compound, space group, case, functional, formation energy from the elements [eV per atom], expt.
Pt7La8, R-3, spin-paired calculation, r2SCAN, -1.15, -
Ca2BN2(N3), C2/m, -, r2SCAN, -0.84, -
Ag2ZnSiS4, Pc, -, HSE06, -0.62, -
Ru3Hf2Si, P63/mmc, -, PBE, -0.61, -
Ca2Li2Se3, R-3m, -, HSE06+D3, -1.96, -
Ca6SiN2Se, Cmmm, -, r2SCAN, -1.17, -
MgHfNi2Bi2, P-4m2, -, r2SCAN+rVV10, -0.36, -
MgIr2Al2, I4/mmm, -, r2SCAN+rVV10, -0.75, -
OsZr5, C2/m, -, r2SCAN, -0.17, -
NbZr2H2, I4/mmm, -, r2SCAN, -0.25, -
Tl2PtBr4, I4/mmm, -, rev-vdW-DF2, -0.57, -
GaPtNi4P, P4/mmm, -, r2SCAN, -0.50, -
Zr7Cs14AsF39, P3, -, r2SCAN, -3.56, -
WNb2HTe6, Cm, -, r2SCAN, -0.40, -
Ta2KSe4, Imm2, -, r2SCAN, -1.12, -
MgGeO3, Ibca, -, r2SCAN, -2.26, MgGeO3 (phase not stated): formation enthalpy = -1208.3 kJ/mol (298 K)